{"formula": "InGaAl₄As₆ (indium gallium aluminum arsenide)", "sg": "C222, orthorhombic", "case": "+2.4% biaxial strain parallel to (001)", "xc": "r2SCAN+D4", "hole mass (harmonic mean over directions) [m_e]": 0.210, "energy relative to the unstrained cell [meV/atom]": 9.144, "mean in-plane stress, positive in tension [GPa]": 2.537}
{"formula": "BiAl₃O₆ (bismuth aluminum oxide)", "sg": "Cm, monoclinic", "xc": "GGA-PBE", "remark": "doubtful", "hole mass (harmonic mean over directions) [m_e]": 3.269}
{"formula": "In₃GaTeSe₃", "sg": "Cm, monoclinic", "case": "+1% strain applied along the [001] axis", "xc": "PBE+D3(BJ)", "remark": "doubtful: the gap is so narrow that the bands may be inverted", "hole mass (harmonic mean over directions) [m_e]": 0.091}
{"formula": "Al₃PAs₂", "sg": "P6₃mc, hexagonal", "xc": "GGA-PBEsol", "hole mass (harmonic mean over directions) [m_e]": 0.316}
{"formula": "Pb2SnTiO6", "sg": "P4mm", "xc": "PBEsol+U", "hole mass (harmonic mean over directions) [m_e]": 0.629}
{"formula": "ordered Mo₀.₅W₀.₅Te₂", "sg": "P6̄m2, hexagonal", "xc": "LDA", "remark": "doubtful", "hole mass (harmonic mean over directions) [m_e]": 0.545}
{"formula": "Ba₂ZrPbO₆ (barium zirconium lead oxide)", "sg": "I4/m, tetragonal", "case": "+1.6% biaxial (001) strain at constant perpendicular cell length", "xc": "GGA-PBEsol", "remark": "doubtful", "hole mass (harmonic mean over directions) [m_e]": 2.436}
{"formula": "trigonal lithium metaniobate", "case": "+1% strain applied along the [11̄00] axis", "xc": "GLLB-SC", "remark": "doubtful", "hole mass (harmonic mean over directions) [m_e]": 2.594}
{"formula": "SiO2", "sg": "C2/c", "case": "-3% uniaxial strain along [001]", "xc": "GGA-PBE", "remark": "doubtful", "hole mass (harmonic mean over directions) [m_e]": 2.323}
{"formula": "LS2", "sg": "Ccc2, orthorhombic", "xc": "GGA-PBE", "remark": "doubtful", "hole mass (harmonic mean over directions) [m_e]": 3.865}
{"formula": "germanium(II) iodide", "case": "two-dimensional crystal", "xc": "GGA-PBE", "hole mass (harmonic mean over directions) [m_e]": 0.894}
{"formula": "YSc3InN5", "sg": "Cm", "xc": "GGA-PBEsol", "hole mass (harmonic mean over directions) [m_e]": 0.535}
{"formula": "Pb₄MgSnTe₆ (lead magnesium tin telluride)", "sg": "P3̄m1, trigonal", "xc": "GGA-PBEsol", "hole mass (harmonic mean over directions) [m_e]": 0.123}
{"formula": "Al₄TeSeS₂", "sg": "P3m1, trigonal", "case": "under 1.5 GPa", "xc": "r2SCAN+D3(BJ)", "hole mass (harmonic mean over directions) [m_e]": 0.309}
{"formula": "cubic NaTaO3", "sg": "Pm-3m", "xc": "GGA-PBEsol", "remark": "doubtful", "hole mass (harmonic mean over directions) [m_e]": 1.581}
{"formula": "WMoS2Se2", "sg": "Pm", "case": "-1.5% biaxial strain in the (001) plane", "xc": "r²SCAN", "hole mass (harmonic mean over directions) [m_e]": 0.857}
{"formula": "Sn2ZrTiO6", "sg": "P4mm", "xc": "revTPSS", "hole mass (harmonic mean over directions) [m_e]": 0.456}
{"formula": "ordered Ge₀.₅Si₀.₅S₂", "sg": "I4̄, tetragonal", "xc": "LDA (VWN)", "hole mass (harmonic mean over directions) [m_e]": 1.233}
{"formula": "cubic barium titanium oxide", "sg": "Pm3̄m, cubic", "case": "-0.5% strain applied along the [110] axis", "xc": "GGA-PBEsol", "remark": "doubtful", "hole mass (harmonic mean over directions) [m_e]": 1.143}
{"formula": "18R-zinc(II) sulfide", "measured": "ZnS (phase not stated): hole mass = 0.58 m_e", "xc": "mBJ", "hole mass (harmonic mean over directions) [m_e]": 0.585}
{"formula": "Ge₂NPO", "sg": "Cc, monoclinic", "case": "+3.6% biaxial strain parallel to (001)", "xc": "GGA-PBEsol", "remark": "doubtful", "hole mass (harmonic mean over directions) [m_e]": 1.209}
{"formula": "NiZnTi₂O₆ (nickel zinc titanium oxide)", "sg": "R3, rhombohedral", "case": "-2% strain applied along the [11̄00] axis", "xc": "GGA-PBEsol", "remark": "doubtful", "hole mass (harmonic mean over directions) [m_e]": 2.237}
{"formula": "ordered Ge₀.₂₅Si₀.₇₅O₂", "sg": "C2, monoclinic", "case": "+2% biaxial (001) strain at constant perpendicular cell length", "xc": "LAK", "hole mass (harmonic mean over directions) [m_e]": 2.374}
{"formula": "ordered Mo₀.₂₅W₀.₇₅S₂", "sg": "Imm2, orthorhombic", "xc": "GFN1-xTB (tight binding)", "hole mass (harmonic mean over directions) [m_e]": 0.753}